Computed values

| Formula | System | Method | Density of electronic states g(E) within roughly 0.4 eV on either side of the Fermi level [states/eV per atom] | Spin polarization around the Fermi energy [%] | net spin magnetic moment per cell [Bohr magnetons] | Largest single-site spin moment (m$_{max}$) [Bohr magnetons] |
|---|---|---|---|---|---|---|
| orthorhombic MnNiGe | neutral Ni vacancy defect (VNi), 24-atom cell | r2SCAN meta-GGA | 0.460 | -13.57 | 26.84 | 3.760 |